First-principles data

[r²SCAN] HfPdAl (space group P-62c): Hf 5d partial density of states at the Fermi level per eV per Hf atom = 0.72, Pd 4d partial density of states at the Fermi level per eV per Pd atom = 0.14, Al 3p partial density of states at the Fermi level per eV per Al atom = 0.21
[r²SCAN] ErFe6Ga6 (space group Immm): Drude plasma energy ħΩ_p = 3.10 eV, r.m.s. Fermi speed = 3.70 ×10⁵ m/s, ρ_0 × λ = 22.6 ×10⁻¹⁶ Ω m², ħω_p,min = 2.50 eV, plasma frequency along the direction where it is highest = 3.92 eV, product of bulk resistivity and mean free path (ρ_0λ) along the optimal axis = 16.8 ×10⁻¹⁶ Ω m²
[HSE06] Ca3ReO6 (space group P21/c): maximum absolute site-projected moment within Re spheres = 0.44 μ_B
[r²SCAN] Ca3Cu7Ge4 (space group Imm2): calculated band gap E_g = 0.00 eV
[r2SCAN+rVV10] InAlF6 (space group C2/m): E_form = -3.29 eV/atom
[r2SCAN+rVV10] Li2HgSI2 (space group Cmc21): average net Bader charge per Li atom = 0.89 e, average net Bader charge per Hg atom = 0.56 e, average net Bader charge per S atom = -0.74 e, average net Bader charge per I atom = -0.81 e
[r²SCAN] SrIrGa3 (space group Cmcm): Fermi-level density of states = 0.44 per eV per atom
[r²SCAN] Ag3Au3Ga2 (space group Cmcm): E_form = -0.08 eV/atom
[r2SCAN+rVV10] 2D layered perovskite cesium antimony iodide: calculated band gap E_g = 1.53 eV [measured: band gap = 2.05 eV (layered perovskite)]
[r²SCAN] nickel cobalt sulfide (space group Fd-3m): unscreened Drude ħω_p = 2.73 eV, solar absorptance α_s (opaque) = 50 %, T_lum (film thickness 10 nm) = 22 %, mean ε2 over 800–2500 nm (interband only, no Drude term) = 15
[r2SCAN shifted to the HSE06 gap] SrGa2Ge2O8 (space group P21/c): threshold energy for direct absorption of 1 per micrometer = 5.50 eV, calculated energy difference ΔE (absorption onset minus band gap) = 0.35 eV, threshold energy for direct absorption of 10 per micrometer = 6.05 eV, direct contribution to the absorption coefficient at 589 nm = 0.00 per μm, ideal solar cell efficiency for a 0.5 μm thick absorber with direct absorption only = 0.0 %
[r²SCAN] FePt2 (space group Cmcm): average QTAIM atomic volume of Fe = 9.9 Å3, average QTAIM atomic volume of Pt = 16.7 Å3